Calculated properties

r²SCAN+rVV10 gives MgZn$_{4}$Te$_{5}$ (P3m1, trigonal) an electrons per atom (filled shells, Zn 3d) of 10, a band centre from the valence band top (filled shells, Zn 3d) of -6.87 eV, an electrons per atom (filled shells, Te 5s) of 1.9, a band centre from the valence band top (filled shells, Te 5s) of -11.03 eV, an electrons per atom (filled shells, Te 5p) of 5.1 and a band centre from the valence band top (filled shells, Te 5p) of -2.32 eV. r²SCAN+rVV10 gives C8H9BrF3NO (P1) an electrons per atom (filled shells, N 2p) of 3.7, a band centre from the valence band top (filled shells, N 2p) of -5.49 eV, an electrons per atom (filled shells, Br 4p) of 5.1, a band centre from the valence band top (filled shells, Br 4p) of -1.93 eV, an electrons per atom (filled shells, F 2p) of 5.1 and a band centre from the valence band top (filled shells, F 2p) of -6.02 eV. r2SCAN meta-GGA predicts that La$_{5}$Zn$_{2}$Si (I4/mcm, tetragonal) has an electrons per atom (filled shells, Si 3p) of 3.0 and a band centre from the Fermi level (filled shells, Si 3p) of -1.74 eV. r2SCAN meta-GGA gives Eu2ScNbO7 (Imma) an electrons per atom (filled shells, Eu 5d) of 1.1, a band centre from the valence band top (filled shells, Eu 5d) of -3.23 eV, an electrons per atom (filled shells, Eu 4f) of 6.2, a band centre from the valence band top (filled shells, Eu 4f) of -1.17 eV, an electrons per atom (filled shells, Sc 3d) of 1.2 and a band centre from the valence band top (filled shells, Sc 3d) of -2.83 eV. r²SCAN+rVV10 predicts that RbPo (Pbam, orthorhombic) has an electrons per atom (filled shells, Rb 4p) of 6.0, a band centre from the valence band top (filled shells, Rb 4p) of -11.75 eV, an electrons per atom (filled shells, Po 6p) of 4.7 and a band centre from the valence band top (filled shells, Po 6p) of -1.73 eV. r²SCAN+rVV10 predicts that C15H18O3 (C2) has an electrons per atom (filled shells, C 2p) of 2.7, a band centre from the valence band top (filled shells, C 2p) of -5.14 eV, an electrons per atom (filled shells, H 1s) of 0.7, a band centre from the valence band top (filled shells, H 1s) of -5.52 eV, an electrons per atom (filled shells, O 2p) of 4.5 and a band centre from the valence band top (filled shells, O 2p) of -4.49 eV. r2SCAN meta-GGA predicts that La$_{2}$Rh$_{3}$Al$_{9}$ (Cmcm, orthorhombic) has an electrons per atom (filled shells, Al 3p) of 2.1 and a band centre from the Fermi level (filled shells, Al 3p) of -3.27 eV. r2SCAN meta-GGA gives V3Ru7 (Immm) an electrons per atom (filled shells, V 3d) of 3.8, a band centre from the Fermi level (filled shells, V 3d) of -2.21 eV, an electrons per atom (filled shells, Ru 4d) of 7.2 and a band centre from the Fermi level (filled shells, Ru 4d) of -2.89 eV. r2SCAN meta-GGA predicts that ScPtBi (F$\bar{4}$3m, cubic) has an electrons per atom (filled shells, Sc 3d) of 1.8, a band centre from the Fermi level (filled shells, Sc 3d) of -2.57 eV, an electrons per atom (filled shells, Pt 5d) of 9.0, a band centre from the Fermi level (filled shells, Pt 5d) of -4.04 eV, an electrons per atom (filled shells, Bi 6s) of 1.7 and a band centre from the Fermi level (filled shells, Bi 6s) of -11.90 eV. r²SCAN+rVV10 predicts that Ba$_{8}$As$_{5}$At (I$\bar{4}$, tetragonal) has an electrons per atom (filled shells, At 6p) of 5.7 and a band centre from the valence band top (filled shells, At 6p) of -4.06 eV. r2SCAN meta-GGA predicts that RuCuZn$_{3}$ (Cmcm, orthorhombic) has an electrons per atom (filled shells, Ru 4d) of 8.1, a band centre from the Fermi level (filled shells, Ru 4d) of -2.08 eV, an electrons per atom (filled shells, Cu 3d) of 9.8, a band centre from the Fermi level (filled shells, Cu 3d) of -3.42 eV, an electrons per atom (filled shells, Zn 3d) of 10 and a band centre from the Fermi level (filled shells, Zn 3d) of -7.63 eV. r2SCAN meta-GGA predicts that PdBiSb (P213) has an electrons per atom (filled shells, Sb 5s) of 1.7, a band centre from the Fermi level (filled shells, Sb 5s) of -9.16 eV, an electrons per atom (filled shells, Sb 5p) of 3.3 and a band centre from the Fermi level (filled shells, Sb 5p) of -2.93 eV. r²SCAN+rVV10 gives CaAu2GeSe4 (I222) an electrons per atom (filled shells, Au 5d) of 9.6, a band centre from the valence band top (filled shells, Au 5d) of -3.22 eV, an electrons per atom (filled shells, Ge 4s) of 1.3, a band centre from the valence band top (filled shells, Ge 4s) of -9.92 eV, an electrons per atom (filled shells, Ge 4p) of 2.3 and an electrons per atom (filled shells, Se 4p) of 4.6. r2SCAN meta-GGA gives SrPt$_{5}$Ge$_{2}$ (Immm, orthorhombic) an electrons per atom (filled shells, Pt 5d) of 9.1, a band centre from the Fermi level (filled shells, Pt 5d) of -3.57 eV, an electrons per atom (filled shells, Ge 4s) of 1.5, a band centre from the Fermi level (filled shells, Ge 4s) of -9.70 eV, an electrons per atom (filled shells, Ge 4p) of 2.9 and a band centre from the Fermi level (filled shells, Ge 4p) of -4.73 eV. r2SCAN meta-GGA gives La8Mg2In (C2/m) an electrons per atom (filled shells, La 5d) of 2.4, a band centre from the Fermi level (filled shells, La 5d) of -0.96 eV, an electrons per atom (filled shells, La 4f) of 0.1, a band centre from the Fermi level (filled shells, La 4f) of -0.62 eV, an electrons per atom (filled shells, In 5s) of 1.3 and a band centre from the Fermi level (filled shells, In 5s) of -5.31 eV. r2SCAN meta-GGA predicts that GdCo$_{9}$Si$_{2}$ (I4$_{1}$/amd, tetragonal) has an electrons per atom (filled shells, Gd 5d) of 2.4, a band centre from the Fermi level (filled shells, Gd 5d) of -2.79 eV, an electrons per atom (filled shells, Gd 4f) of 7.0, a band centre from the Fermi level (filled shells, Gd 4f) of -4.84 eV, an electrons per atom (filled shells, Co 3d) of 7.8 and a band centre from the Fermi level (filled shells, Co 3d) of -2.56 eV. r2SCAN meta-GGA predicts that Cu$_{6}$SnGe (Pmm2, orthorhombic) has an electrons per atom (filled shells, Ge 4s) of 1.6, a band centre from the Fermi level (filled shells, Ge 4s) of -9.10 eV, an electrons per atom (filled shells, Ge 4p) of 3.5 and a band centre from the Fermi level (filled shells, Ge 4p) of -4.18 eV. r2SCAN meta-GGA gives LaRu$_{2}$B$_{2}$ (I4/mmm, tetragonal) an electrons per atom (filled shells, B 2p) of 2.3 and a band centre from the Fermi level (filled shells, B 2p) of -3.43 eV. r2SCAN meta-GGA predicts that KBa$_{2}$AcF$_{8}$ (I$\bar{4}$m2, tetragonal) has an electrons per atom (filled shells, Ac 5f) of 0.4, a band centre from the valence band top (filled shells, Ac 5f) of -0.73 eV, an electrons per atom (filled shells, F 2p) of 5.7 and a band centre from the valence band top (filled shells, F 2p) of -0.66 eV. r2SCAN meta-GGA gives Sr$_{4}$RuO$_{6}$ (R$\bar{3}$c, rhombohedral) an electrons per atom (filled shells, Ru 4d) of 5.9, a band centre from the valence band top (filled shells, Ru 4d) of -3.87 eV, an electrons per atom (filled shells, O 2p) of 5.2 and a band centre from the valence band top (filled shells, O 2p) of -3.38 eV. r2SCAN meta-GGA predicts that ScSe$_{2}$ (C2/m, monoclinic) has an electrons per atom (filled shells, Sc 3d) of 1.6, an electrons per atom (filled shells, Se 4p) of 4.6 and a band centre from the valence band top (filled shells, Se 4p) of -2.81 eV. r²SCAN+rVV10 gives C$_{3}$H$_{7}$N$_{2}$NaO$_{5}$ (P2$_{1}$2$_{1}$2$_{1}$, orthorhombic) an electrons per atom (filled shells, H 1s) of 0.6 and a band centre from the valence band top (filled shells, H 1s) of -5.59 eV. r2SCAN meta-GGA gives BaZnGa (C2/m, monoclinic) an electrons per atom (filled shells, Ga 4p) of 3.2 and a band centre from the Fermi level (filled shells, Ga 4p) of -1.97 eV. r2SCAN meta-GGA gives Sr$_{2}$PtAuIn$_{4}$ (Amm2, orthorhombic) an electrons per atom (filled shells, In 5p) of 2.4 and a band centre from the Fermi level (filled shells, In 5p) of -2.68 eV. r²SCAN+rVV10 predicts that Rb$_{8}$I$_{4}$Br$_{3}$Cl (R$\bar{3}$m, rhombohedral) has an electrons per atom (filled shells, Cl 3p) of 5.8 and a band centre from the valence band top (filled shells, Cl 3p) of -1.38 eV. r2SCAN meta-GGA predicts that FePd8Au3 (P-1) has an electrons per atom (filled shells, Fe 3d) of 6.3, a band centre from the Fermi level (filled shells, Fe 3d) of -4.12 eV, an electrons per atom (filled shells, Pd 4d) of 9.4, a band centre from the Fermi level (filled shells, Pd 4d) of -2.37 eV, an electrons per atom (filled shells, Au 5d) of 9.7 and a band centre from the Fermi level (filled shells, Au 5d) of -4.19 eV. r2SCAN meta-GGA predicts that Pd$_{5}$In$_{2}$Al (Pbam, orthorhombic) has an electrons per atom (filled shells, Al 3p) of 2.1 and a band centre from the Fermi level (filled shells, Al 3p) of -3.84 eV. r2SCAN meta-GGA predicts that BaH4I2O10·2H2O (C2/c) has an electrons per atom (filled shells, O 2p) of 5.0 and a band centre from the valence band top (filled shells, O 2p) of -2.42 eV. r2SCAN meta-GGA predicts that NiGaAl$_{4}$ (I4$_{1}$/amd, tetragonal) has an electrons per atom (filled shells, Al 3p) of 2.0 and a band centre from the Fermi level (filled shells, Al 3p) of -3.88 eV. r2SCAN meta-GGA predicts that PdIrO$_{4}$ (P2/m, monoclinic) has an electrons per atom (filled shells, Pd 4d) of 8.0, a band centre from the Fermi level (filled shells, Pd 4d) of -4.26 eV, an electrons per atom (filled shells, Ir 5d) of 6.5, a band centre from the Fermi level (filled shells, Ir 5d) of -4.13 eV, an electrons per atom (filled shells, O 2p) of 4.8 and a band centre from the Fermi level (filled shells, O 2p) of -4.84 eV. r2SCAN meta-GGA gives SrZr$_{2}$F$_{11}$ (Ibam, orthorhombic) an electrons per atom (filled shells, Zr 4d) of 1.4, a band centre from the Fermi level (filled shells, Zr 4d) of -2.70 eV, an electrons per atom (filled shells, F 2p) of 5.5 and a band centre from the Fermi level (filled shells, F 2p) of -1.44 eV. r²SCAN+rVV10 gives NaHoCl$_{4}$ (P2/c, monoclinic) an electrons per atom (filled shells, Ho 5d) of 1.6, an electrons per atom (filled shells, Cl 3p) of 5.5 and a band centre from the valence band top (filled shells, Cl 3p) of -1.29 eV.